crystal, space group, functional, result
IrAlSi, Pmn2_1, r2SCAN, iridium 5d density of states at the Fermi energy per eV per iridium atom 0.28; aluminum 3p density of states at the Fermi energy per eV per aluminum atom 0.17; silicon 3p density of states at the Fermi energy per eV per silicon atom 0.22
Co3Ni4, I4/mmm, r2SCAN, cobalt 3d density of states at the Fermi energy per eV per cobalt atom 0.83; nickel 3d density of states at the Fermi energy per eV per nickel atom 0.77
Sr2SnGeTe5, Cmc2_1, r²SCAN+rVV10, strontium 4d density of states at the Fermi energy per eV per strontium atom 0.029; tin 5s density of states at the Fermi energy per eV per tin atom 0.17; tin 5p density of states at the Fermi energy per eV per tin atom 0.042; germanium 4s density of states at the Fermi energy per eV per germanium atom 0.036; germanium 4p density of states at the Fermi energy per eV per germanium atom 0.056; tellurium 5s density of states at the Fermi energy per eV per tellurium atom 0.004
Fe3Co, P4/mmm, r2SCAN, iron 3d density of states at the Fermi energy per eV per iron atom 0.26; cobalt 3d density of states at the Fermi energy per eV per cobalt atom 0.18
ZrCo2Zn, Fm-3m, r2SCAN, zirconium 4d density of states at the Fermi energy per eV per zirconium atom 0.38; cobalt 3d density of states at the Fermi energy per eV per cobalt atom 0.38; zinc 3d density of states at the Fermi energy per eV per zinc atom 0.015
CrHf3Se6, R-3, r2SCAN, chromium 3d density of states at the Fermi energy per eV per chromium atom 0.33; hafnium 5d density of states at the Fermi energy per eV per hafnium atom 0.61; selenium 4p density of states at the Fermi energy per eV per selenium atom 0.084
Y2NiAl4Ge2, I4/mmm, r2SCAN, yttrium 4d density of states at the Fermi energy per eV per yttrium atom 0.61; nickel 3d density of states at the Fermi energy per eV per nickel atom 0.23; aluminum 3p density of states at the Fermi energy per eV per aluminum atom 0.14; germanium 4s density of states at the Fermi energy per eV per germanium atom 0.012; germanium 4p density of states at the Fermi energy per eV per germanium atom 0.25
VPtAl2, P4/mmm, r2SCAN, vanadium 3d density of states at the Fermi energy per eV per vanadium atom 0.90; platinum 5d density of states at the Fermi energy per eV per platinum atom 0.12; aluminum 3p density of states at the Fermi energy per eV per aluminum atom 0.16